Simulation summary

Calculations on Li single atom on freestanding graphene with a V6 hole (one C6 ring removed) edged by 6 substitutional O atoms (where the atom settles on the sheet) with r2SCAN+rVV10 yield an electrons lost by Li according to Bader charge analysis of 0.95 e, a Hirshfeld spin population of Li, N↑ − N↓ of 0.00 μ_B, a total spin magnetic moment of 0 μ_B and a distance of closest approach between Li and O atoms of 1.99 Å.